LAK on r2SCAN geometries predicts that an In atom (neighbours O at 2.10, 2.13, 2.15, 2.18, 2.29 and 2.31 Å; nearest metal Zn at 3.10 Å; 4.4 Å from the defect) at an O vacancy holding one H (charge 0; as H on metal; the missing O was bonded to 1 In, 1 Ga and 1 Zn; nearest metals Ga at 1.6 Å, In at 1.8 Å, Ga at 2.6 Å, Ga at 3.5 Å and Ga at 3.6 Å) in amorphous InGaZnO4 (a-InGaZnO4) (remark: a learned potential made the glass; the structure isn't a minimum in HSE06; this form is never the stable one in HSE06) has a local s spin magnetization inside the PAW sphere of 0.002 electrons, an atomic p spin population (PAW sphere) of 0.000 electrons and a d spin density integrated over the atom's PAW sphere of 0.001 electrons.
HSE06 on r2SCAN geometries predicts that a Ga atom (neighbours O at 1.80, 1.83, 1.88 and 1.89 Å; nearest metal Ga at 3.07 Å; 4.41 Å from the defect) at an O vacancy holding one H (charge 0; as H on metal; the missing O was bonded to 3 Ga; nearest metals Ga at 1.6 Å, Ga at 1.7 Å, Ga at 1.9 Å, Zn at 3.2 Å and Ga at 3.3 Å) in amorphous GaZnO_x (Ga/Zn = 5/1) (remark: a learned potential made the glass; this form is never the stable one in HSE06) has a local s spin magnetization inside the PAW sphere of 0.010 electrons, an atomic p spin population (PAW sphere) of 0.011 electrons and a d spin density integrated over the atom's PAW sphere of 0.002 electrons.
HSE06 on r2SCAN geometries gives a Ga atom (neighbours O at 1.84, 1.90, 1.99, 2.05 and 2.32 Å; H at 1.95 Å; nearest metal Zn at 2.74 Å; 1.95 Å from the defect) at interstitial H (charge 0; as H on metal; nearest metals Zn at 1.8 Å, Ga at 1.9 Å, Ga at 2.8 Å, Ga at 2.8 Å and Zn at 3.1 Å) in amorphous oxide with a metal composition of In:Ga:Zn = 1:3:2 (remark: a learned potential made the glass; this form is never the stable one in HSE06) a local s spin magnetization inside the PAW sphere of -0.012 electrons, an atomic p spin population (PAW sphere) of 0.002 electrons and a d spin density integrated over the atom's PAW sphere of 0.020 electrons.
r²SCAN predicts that an O atom (neighbours Ga at 1.79 Å (which has 3 O), In at 2.08 Å (6 O), In at 2.15 Å (5 O); 2.95 Å from the defect) at an O vacancy (charge +1; the missing O was bonded to 1 In and 2 Ga; nearest metals In at 1.5 Å, Ga at 1.8 Å, Ga at 3.5 Å, Ga at 3.5 Å and In at 3.5 Å) in amorphous InGaO_x (In/Ga = 1/1) (remark: a learned potential made the glass; this form is never the stable one in HSE06) has a local s spin magnetization inside the PAW sphere of 0.003 electrons and an atomic p spin population (PAW sphere) of 0.058 electrons.
HSE06 on r2SCAN geometries predicts that an O atom (neighbours Ga at 1.90 Å (which has 3 O), Zn at 1.97 Å (4 O), Zn at 2.09 Å (5 O), Zn at 2.20 Å (4 O); 2.43 Å from the defect) at an O vacancy holding one H (charge 0; as H on metal; the missing O was bonded to 1 Ga and 2 Zn; nearest metals Ga at 1.7 Å, Zn at 1.8 Å, Zn at 2.2 Å, Zn at 2.6 Å and Ga at 3.2 Å) in amorphous oxide with a metal composition of In:Ga:Zn = 1:3:6 (remark: a learned potential made the glass; this form is never the stable one in HSE06) has a local s spin magnetization inside the PAW sphere of 0.001 electrons and an atomic p spin population (PAW sphere) of 0.032 electrons.
r²SCAN gives an In atom (neighbours O at 2.03, 2.17, 2.18, 2.18 and 2.20 Å; nearest metal Zn at 2.77 Å; 2.17 Å from the defect) at an O vacancy (charge +1; the missing O was bonded to 1 In, 1 Ga and 1 Zn; nearest metals Zn at 1.7 Å, Ga at 2.0 Å, In at 2.2 Å, Ga at 2.8 Å and Zn at 3.5 Å) in amorphous oxide with a metal composition of In:Ga:Zn = 2:1:1 (remark: a learned potential made the glass; it may ionize in a larger cell; this form is never the stable one in HSE06) a local s spin magnetization inside the PAW sphere of 0.017 electrons, an atomic p spin population (PAW sphere) of 0.028 electrons and a d spin density integrated over the atom's PAW sphere of 0.016 electrons.
r²SCAN gives an In atom (neighbours O at 2.12, 2.19, 2.20, 2.28, 2.30 and 2.31 Å; nearest metal Ga at 3.13 Å; 3.01 Å from the defect) at interstitial H (charge 0; as H on metal; nearest metals In at 2.2 Å, In at 2.6 Å, Ga at 2.6 Å, In at 2.7 Å and In at 3.0 Å) in amorphous oxide with a metal composition of In:Ga:Zn = 4:1:1 (remark: a learned potential made the glass; the structure isn't a minimum in HSE06; this form is never the stable one in HSE06) a local s spin magnetization inside the PAW sphere of -0.001 electrons, an atomic p spin population (PAW sphere) of -0.001 electrons and a d spin density integrated over the atom's PAW sphere of 0.000 electrons.
LAK on r2SCAN geometries predicts that an In atom (neighbours O at 2.09, 2.09, 2.18, 2.20 and 2.22 Å; nearest metal Zn at 2.96 Å; 4.6 Å from the defect) at interstitial H (charge 0; as H on metal; nearest metals Zn at 1.6 Å, Zn at 1.7 Å, Zn at 2.8 Å, In at 2.9 Å and Zn at 3.4 Å) in amorphous InZnO_x (In/Zn = 1/3) (remark: a learned potential made the glass; the structure isn't a minimum in HSE06; this form is never the stable one in HSE06) has a local s spin magnetization inside the PAW sphere of -0.002 electrons, an atomic p spin population (PAW sphere) of -0.002 electrons and a d spin density integrated over the atom's PAW sphere of 0.000 electrons.